Task: estimate the GGA-PBEsol result for ordered Rb₀.₅K₀.₅SbF₄ in C2.
Answer: electron effective mass m* 1.62 mₑ

Task: estimate the GGA-PBEsol result for LaYO₂ in R-3m.
Answer: c44 39.06 GPa, ν (Hill average) 0.314, polycrystalline P-wave velocity 5.475 km/s, v_t (polycrystal) 2.849 km/s and Debye temperature Θ_D from the average sound velocity 347.8 K